Task: estimate the DFT (r2SCAN) result for a (100)-oriented surface of Co4Ni8Cu in C2/m, no. 12 (11.6 Å film).
Answer: magnetic moment 1.05 μB/atom

Task: estimate the LDA (VWN) result for the (110) surface of CoFe in Pm-3m (9.9 Å film).
Answer: magnetic moment 2.20 μB/atom

Task: estimate the DFT (r2SCAN) result for YFe2Ge2 in I4/mmm, no. 139.
Answer: magnetic moment 0.91 μB/atom

Q: What does DFT (r2SCAN) give for a (101)-oriented surface of ordered CoGa0.8Al0.2 in P4/mmm, no. 123 (5.6 Å film)?
A: The magnetic moment is 0.52 μB/atom.

Task: estimate the hybrid DFT (HSE06) result for an atomically thin sheet of NiPSe3 in C2/m, no. 12 (2 layers) (remark: not the ground state).
Answer: magnetic moment 0.40 μB/atom

Task: estimate the r2SCAN+rVV10 result for a (001)-oriented surface of MnFeB3 in Cmcm, no. 63 (10.3 Å film).
Answer: magnetic moment 0.82 μB/atom

Q: What does DFT-PBEsol give for TbPtP in P-6m2?
A: The magnetic moment is 2.01 μB/atom.

Task: estimate the hybrid DFT (HSE06) result for a (010)-oriented surface of RuIrCo3 in Imm2, no. 44 (3.5 Å film) (remark: doubtful: the cells may be in different spin or electronic states, so their differences needn't come from the stated change).
Answer: magnetic moment 1.50 μB/atom

Q: What does HSE03 give for a sheet of NiTa2F12 in P-1 (2 layers)?
A: The magnetic moment is 0.13 μB/atom.

Q: What does DFT-PBEsol give for a (110)-oriented surface of Hf5MnFe4 in P4/mmm, no. 123 (4.4 Å film)?
A: The magnetic moment is 0.48 μB/atom.

Task: estimate the HISS result for a (111)-oriented surface of Tl2ReCl6 in Fm-3m, no. 225 (11.2 Å film) (remark: not the ground state).
Answer: magnetic moment 0.33 μB/atom

Task: estimate the HSE12 result for the (100) surface of VBiO3 in Pnma (8.4 Å film).
Answer: magnetic moment 0.40 μB/atom